Formula; Case; Theory; Remark; Minimum pseudocubic lattice parameter [angstrom]; Intermediate pseudocubic lattice parameter [angstrom]; Longest pseudocubic lattice parameter [angstrom]
m-phase Hf₀.₅Zr₀.₅O₂ (P21/c) with a silicon content of 6.25% of all cations; clamped to the polar phase's (001) plane at +1% biaxial strain, in its own lowest orientation, one quasi-random Hf15Zr15Si2O64 cell; DFT (PBEsol); not checked against measurements; 5.068; 5.137; 5.336
terbium-doped Hf₀.₅Zr₀.₅O₂, monoclinic P21/c polymorph, 12.5% cation-site substitution, 3.12% of O sites vacant as compensation; stress-free, one quasi-random Hf14Zr14Tb4O62 cell; DFT-LDA; not checked against measurements; 5.120; 5.178; 5.263
monoclinic (P21/c) Hf0.5Zr0.5O2 with Ti on 6.25% of the cation sites; clamped to the polar phase's (001) plane at +2% biaxial strain, in its own lowest orientation, one quasi-random Hf15Zr15Ti2O64 cell; r2SCAN meta-GGA; not checked against measurements; 5.126; 5.131; 5.370
m-HfO₂ (space group P21/c) with substitutional Y at 12.5% of cation sites and F at 6.25% of anion sites; stress-free, one quasi-random Hf28Y4O60F4 cell; r2SCAN+rVV10; not checked against measurements; 5.155; 5.204; 5.312
Gd/Sc co-doped ZrO₂ (6.25/6.25 cat.%, antipolar o-phase, Pbca) with 3.12% of its O sites vacant for charge balance; stress-free, one quasi-random Zr28Gd2Sc2O62 cell; DFT (PBEsol); not checked against measurements; 5.065; 5.104; 5.233
antipolar orthorhombic (Pbca) Hf0.5Zr0.5O2 with Ca on 3.12% of the cation sites and compensating vacancies on 1.56% of the O sites; clamped to the polar phase's (111) plane at -1% biaxial strain, in its own lowest orientation, one quasi-random Zr16Hf15CaO63 cell; r2SCAN+rVV10; not checked against measurements; 5.009; 5.071; 5.231
Ge-doped Pbcn Hf₀.₅Zr₀.₅O₂ (37.5 cat.% Ge); stress-free, one quasi-random Ge12Hf10Zr10O64 cell; r2SCAN+rVV10; not checked against measurements; 4.834; 4.965; 5.351
P42/nmc-phase Hf₀.₅Zr₀.₅O₂ whose cation sites are 6.25% Al and whose O sites are 1.56% vacant, the vacancies compensating the dopant; clamped to the polar phase's (111) plane at +1% biaxial strain, in its own lowest orientation, one quasi-random Hf15Zr15Al2O63 cell; r2SCAN+rVV10; "not checked against measurements; the tetragonal cell is distorted, and is tetragonal only on average"; 5.056; 5.057; 5.206